| compound | functional | adatom–Pt bond length (shortest) at the most stable site [angstrom] | adatom height at the lowest-energy site, relative to the outermost atom of the clean surface [angstrom] | q_Bader at the most stable adsorption site [e] | Hirshfeld spin moment (absolute value) of the adsorbed atom at its global-minimum adsorption site [Bohr magnetons] | E_hcp − E_fcc [eV] |
|---|---|---|---|---|---|---|
| a single Ir adatom on Pt(111) under 1.5% of biaxial compression | r2SCAN+rVV10 | 2.46 | 1.81 | 0.14 | 1.38 | 0.162 |